| crystal | case | theory | remark | rigid-host harmonic ω_max of the guest [cm-1] | 2nd highest harmonic normal-mode frequency of the gas species with the glass network fixed [cm-1] |
|---|---|---|---|---|---|
| densified amorphous SiO2 | one Ar atom, at one cell's bottleneck, in a ring of 8 Si and 8 O atoms, centred 1.71 Å from the nearest atom of the undisturbed glass, closest contact Ar to O 2.52 Å, at the transition state | r²SCAN+rVV10 | the glass is a bond-switching model | 300 | 190 |